Computed values

We ran transition-state theory on rev-vdW-DF2//r²SCAN+rVV10 on the reaction MoO2Br* + H2 → MoHOBr(OH)* on amorphous SiO2 surface of 4.1 OH/nm² carrying the O-MoO2Br* product of the MoO2Br2 step O-H* + MoO2Br2 → O-MoO2Br* + HBr (cell footprint 1.45 nm², gas pressure set to 10 Pa) (remark: not checked against measurements; a lower path may exist; one patch of a glass that a learned potential made; the product can fall back, so it assumes a further step that takes 1 s; the slab has a lower form; with estimated vibrations) and found that its log10(r_net / s⁻¹) per site at 150 °C, competing reactions neglected is -14.2, its log10(r_net / s⁻¹) per site at 250 °C, competing reactions neglected is -13.0, its log10(r_net / s⁻¹) per site at 350 °C, competing reactions neglected is -12.8 and its log10(r_net / s⁻¹) per site at 450 °C, competing reactions neglected is -12.6.
We ran transition-state theory on r²SCAN+rVV10 on the reaction N-H* + HfI4 → N-HfI3* + HI at a full inhibitor layer of acetic acid (bound by AcOH + NH2* → C2H3O2* + NH3; 4.3 per nm²), less one molecule per cell, on amorphous Si3N4 with surface densities of 4.3 NH2 and 4.3 NH per nm² (cell footprint 1.16 nm², gas pressure set to 10 Pa) (remark: not checked against measurements; its edge-sharing tetrahedra may be unusually reactive; one patch of a glass that a learned potential made; the slab has a lower form; with estimated vibrations) and found that its log10(r_net / s⁻¹) per site at 150 °C, competing reactions neglected is -7.0, its log10(r_net / s⁻¹) per site at 250 °C, competing reactions neglected is -3.2 and its log10(r_net / s⁻¹) per site at 350 °C, competing reactions neglected is -0.7.